First-principles data

[r²SCAN on HSE06 geometries] wurtzite GaN [P63mc], B on Ga's site next to a vacancy of Ga, charge 0, spin 3/2, about C1 symmetry: net spin on all the B atoms = -0.01 electrons, net spin on all the Ga atoms = -0.04 electrons, net spin on all the N atoms = 3.06 electrons
[PBEsol on HSE06 geometries] h-boron nitride [P6_3/mmc], carbon atom occupying a boron lattice site (CB), spin-1/2 defect with charge 0, symmetry close to C3v, in the experimental host lattice: net spin on all the B atoms = 0.35 electrons, net spin on all the C atoms = 0.47 electrons, net spin on all the N atoms = 0.18 electrons
[DD-PBE0 on HSE06 geometries] quartz (silicon(IV) oxide) [P3_221], boron atom occupying a silicon lattice site neighboring hydrogen in an interstitial position (B_Si–H_i), charge state +1, total spin 1/2, approximate point group C1 (remark: HSE06, which gave the structure, may spread the hole too far): net spin on all the B atoms = -0.02 electrons, net spin on all the H atoms = 0.00 electrons, net spin on all the O atoms = 1.03 electrons, net spin on all the Si atoms = -0.01 electrons
[hybrid DFT (HSE06)] HfSiO4 [I41/amd], B on Si's site, charge 0, spin 1/2, about Cs symmetry: net spin on all the B atoms = -0.01 electrons, net spin on all the Hf atoms = -0.02 electrons, net spin on all the O atoms = 1.03 electrons, net spin on all the Si atoms = 0.00 electrons